Computed values

InMnCaCl5 (C2/c, #15); r²SCAN + spin-orbit coupling; orbital moments (spins along [1 0 −0.15], Mn): 0.005 μB; orbital moments (spins along b, Mn): 0.005 μB
Zn2EuPN4 (I-42m, #121); r2SCAN; states at Fermi level: 0.48 per eV per atom; unenhanced Sommerfeld coefficient: 8.96 mJ/(mol K²)
InAu2La (P63/mmc, #194); r2SCAN; field gradient Vzz (Au): 1.05 ×10²¹ V/m²; field gradient's asymmetry (Au): 0.00
AuLaSb2 (P4/nmm, #129); rVV10; bulk modulus: 64 GPa
Ga2PdLaSi (Imm2, #44); r2SCAN; elastic constant (C44): 44.2 GPa; elastic constant (C55): 33.3 GPa
Ir2Ru2Ni (C2/c, #15), Mössbauer signal from 193Ir nuclei; r2SCAN; quadrupole splitting (Ir): -0.36 mm/s; field gradient Vzz (Ir): -2.19 ×10²¹ V/m²; field gradient's asymmetry (Ir): 0.70
Pd2IrSb6 (P-31m, #162); r2SCAN; field gradient Vzz (Ir): -8.29 ×10²¹ V/m²; field gradient's asymmetry (Ir): 0.00; quadrupole coupling size (Ir): 163 MHz; highest NQR line (Ir): 81.7 MHz
Ca3Cu6Si2 (Im-3m); r2SCAN; net magnetic moment: 0.00 μB/atom
MgMnTe2 (P-4m2); r²SCAN + spin-orbit coupling; orbital moments (spins along c, Mn): 0.025 μB; orbital moments (spins along a, Mn): 0.025 μB
Al2MgSiN4 (I-42m, #121), Ti_Al defect; DD-RSH-CAM (remark: further charges may be stable); transition level below conduction band (+1/0): 1.70 eV
In2CuAgS4 (I-42m, #121); GW (G₀W₀@r²SCAN); calculated least direct gap: 0.93 eV; calculated band gap with spin-orbit coupling: 0.91 eV; calculated least direct gap with spin-orbit coupling: 0.91 eV
Sn2Nb5Ti (P-4m2, #115); r2SCAN; Curie Weiss temperature: -32 K
Zn2Mg3Sc2 (Cmmm, #65); r2SCAN; Neel temperature: 121 K; mean field temperature: 178 K; Curie Weiss temperature: 167 K; magnon bandwidth: 284 meV
AlV5 (Cmmm, #65); r2SCAN (remark: The state that began with all its spins parallel has lost its moments, and lies 52 meV per spin above this order in r2SCAN, which is far less than parallel spins do in the model. So its spins don't follow the model, and none of these values can be relied on); Neel temperature: 801 K; mean field temperature: 1050 K; Curie Weiss temperature: -562 K; magnon bandwidth: 757 meV; fastest magnon speed: 140 km/s
Ag2BaSiSe4 (I222, #23); r²SCAN+rVV10; rms displacement at 298 K (Si, a): 0.096 Å; rms displacement at 298 K (Si, b): 0.102 Å; rms displacement at 298 K (Si, c): 0.106 Å; rms displacement at 298 K (Se, a): 0.108 Å; rms displacement at 298 K (Se, b): 0.113 Å; rms displacement at 298 K (Se, c): 0.124 Å
CuLa3SiSe7 (P63, #173), electrons in the conduction band; r²SCAN + spin-orbit coupling; Seebeck coefficient at 600 K (doping 1e+21 per cm³): -39 μV/K
I-42d MgSiAs2(001) on a Fd-3m Ge(100) substrate, fit 2; r²SCAN+rVV10 (remark: this method missed its lab check); conduction offset (film less substrate): 0.12 eV
Sr8N4F3 (C2/m); r2SCAN; formation energy: -1.71 eV/atom
Rh2RuNi (P4/mmm, #123); r²SCAN + spin-orbit coupling; orbital moments (spins along c, Ru): 0.009 μB; orbital moments (spins along c, Rh): 0.019 μB; orbital moments (spins along a, Rh): 0.016 μB
Ag2AuGa (P4/mmm); r2SCAN; field gradient Vzz (Au): -10.6 ×10²¹ V/m²; field gradient's asymmetry (Au): 0.00; quadrupole coupling size (Au): 141 MHz; highest NQR line (Au): 70.4 MHz
Ir3MgB (R-3m, #166); r2SCAN; quadrupole coupling size (Ir): 432 MHz; highest NQR line (Ir): 233 MHz; field gradient Vzz (B): -0.36 ×10²¹ V/m²; quadrupole coupling size (B): 0.357 MHz; highest NQR line (B): 0.179 MHz
GaIr2Ca8 (C2/m, #12); r2SCAN; field gradient Vzz (Ir): -3.20 ×10²¹ V/m²; field gradient's asymmetry (Ir): 0.75; quadrupole coupling size (Ir): 63.1 MHz; highest NQR line (Ir): 34.4 MHz
HfTi2Ir2In3 (Amm2); r2SCAN; field gradient Vzz (Hf): 30.5 ×10²¹ V/m²; field gradient's asymmetry (Hf): 0.33; quadrupole coupling size (Hf): 2487 MHz; highest NQR line (Hf): 527 MHz
TiBaO3 (C2221, #20), Nb_Ti defect, lattice site 4a (0.03 0 0), growth environment most favourable for its incorporation; r²SCAN with HSE06 band edges (remark: further charges may be stable); formation energy with Fermi level in mid gap: -1.26 eV
β-MnO2 (P42/mnm, #136), for T = 300 K; r²SCAN+U; median free path (heat carriers): 72 nm
β-V2O5 (P21/m, #11), F_O defect, 2e site (0.68, 0.25, 0.0); DD-RSH-CAM (remark: further charges may be stable); transition level above valence band (+1/0): 2.00 eV; transition level below conduction band (+1/0): 1.80 eV
ZnIrSr2 (Amm2, #38); r2SCAN; field gradient Vzz (Ir): 10.4 ×10²¹ V/m²; field gradient's asymmetry (Ir): 0.44; quadrupole coupling size (Ir): 206 MHz; highest NQR line (Ir): 106 MHz
Mn2RhSe4 (Cm); r2SCAN; rms displacement at 298 K (Mn, a): 0.105 Å; rms displacement at 298 K (Mn, b): 0.115 Å; rms displacement at 298 K (Mn, c): 0.109 Å; rms displacement at 298 K (Rh, a): 0.094 Å; rms displacement at 298 K (Rh, b): 0.074 Å; rms displacement at 298 K (Rh, c): 0.079 Å
NiRhF6 (R-3); GW (G₀W₀@r²SCAN); calculated band gap: 0.83 eV
rhombohedral FeCuO2; PBE0; calculated least direct gap: 2.58 eV
MnTiS3O12 (R3c, #161), for T = 300 K; r²SCAN+U; lattice thermal conductivity: 2.0 W/(m K); isotopically pure lattice thermal conductivity: 2.0 W/(m K); lattice thermal conductivity in 100 nm grains: 1.7 W/(m K); lattice thermal diffusivity: 1.0 mm²/s; heat capacity weighted anharmonic linewidth percent of frequency: 2.8
Au2AgIrBa8 (P2/m, #10); r2SCAN; shear modulus: 7.7 GPa; Young's modulus: 20.2 GPa; universal anisotropy index: 0.84